At the DFT-r2SCAN level, the (110) facet of Al22Mo5 (space group Fdd2, No. 43) (Al (out of 3 Al) termination above a half layer of Mo, a half layer of Al, Al (out of 3 Al), 3 Al (out of MoAl3), MoAl (out of MoAl3), Al, 3 Al (out of 5 Al), Al (out of MoAl) and MoAl) shows a work function φ of 4.32 eV.
According to r2SCAN with HSE06 band edges, F on Se's site in CdZn4Se5 (space group I-4m2) (site 2c at 0 0.5 0.25, in the growth that favours it most) has a formation energy in the +1 charge state with the Fermi level at the valence band maximum of -0.06 eV and a formation energy in the -1 charge state with the Fermi level at the valence band maximum of 3.80 eV.
According to r2SCAN+rVV10, the (0001) surface of NiGa2S4 (space group P-3m1) (ending in S over Ga) has a surface energy σ of 0.14 J m-2.
According to r2SCAN with HSE06 band edges, Ga_La in rhombohedral lanthanum gallium oxide (space group R-3c, No. 167) has a zero-phonon line energy E_ZPL for capture of a hole by the defect with charge -2 of 3.11 eV, an E_rel (h⁺ capture at q = -2) of 1.51 eV, an average vibrational quantum for hole capture by a center of charge -2 of 35 meV, a lower bound to the Huang-Rhys S factor for hole capture at a centre in charge state -2 of 42.8, a classical activation energy for non-radiative capture of a hole by the defect with charge -2 of 0.42 eV and an emission peak energy for radiative hole capture in charge state -2 of 1.59 eV.
According to DFT-r2SCAN, the (001) surface of PrNiGe2 (space group Cmcm) (ending in PrNiGe2 over PrNiGe2) has a tensile surface stress τ averaged over in-plane directions of 2.3 N/m.
At the DFT-HSE06 level, the (110) facet of ordered Mg0.25Cd0.75S (space group P-43m, No. 215) (Cd2S2 termination above MgCdS2, from the bulk band edges) shows an E_vac − E_CBM of 4.25 eV.
At the DFT-HSE06 level, the (110) facet of AgLi2Sb (space group F-43m, No. 216) (AgLi2Sb termination above AgLi2Sb, from the bulk band edges) shows an ionisation energy of 3.83 eV.
At the r2SCAN+rVV10 level, Ni(IO3)2·2H2O (space group Pbca, No. 61) shows an energy of exfoliation of 40.5 meV/Å², a layer exfoliation energy (ΔE_exf) of 79 meV/atom and a rigid-layer exfoliation energy of 94.8 meV/Å².